Simulation summary

Calculations on the splitting of a free SOI₂ molecule into neutral SOI and I fragments with PBE0-D3(BJ)//ωB97X-D3(BJ) (remark: not checked against measurements) yield a bond dissociation energy at 0 K of 1.09 eV. Calculations on the removal of NH₂ from gaseous SiF(NH₂)₂ to leave SiF(NH₂) with B2GP-PLYP-D3(BJ)//ωB97X-D3(BJ) (remark: not checked against measurements) yield a bond dissociation energy at 0 K of 2.51 eV.